{"compound": "Co2RhIrSe8", "space_group": "P2/m", "method": "r2SCAN with spin–orbit coupling", "anisotropy constant K [MJ/m³]": 0.31, "magnetocrystalline anisotropy (MCA) [meV per magnetic atom]": 0.21}
{"compound": "Zr6MnAu2", "space_group": "No. 189", "method": "r2SCAN with spin–orbit coupling", "anisotropy constant K [MJ/m³]": -0.16, "magnetocrystalline anisotropy (MCA) [meV per magnetic atom]": -0.18}
{"compound": "ZrTiFe", "space_group": "No. 74", "method": "r2SCAN with spin–orbit coupling", "anisotropy constant K [MJ/m³]": 0.024, "magnetocrystalline anisotropy (MCA) [meV per magnetic atom]": 0.0077}
{"compound": "SrMn(PO4)2", "space_group": "P-3", "method": "r2SCAN with spin–orbit coupling", "anisotropy constant K [MJ/m³]": 0.0082, "magnetocrystalline anisotropy (MCA) [meV per magnetic atom]": 0.0073}